Simulation summary

Task: estimate the DFT-r2SCAN result for hexagonal Ag2Hf [#191] (on the lattice of HfCu2).
Answer: ρ0λ within the basal plane 13.32 10⁻¹⁶ Ω m² and product of resistivity and electron mean free path along the c direction 7.997 10⁻¹⁶ Ω m²

Task: estimate the rVV10 result for monoclinic NbS4Sn [#12].
Answer: average volume per atom 22 Å³/atom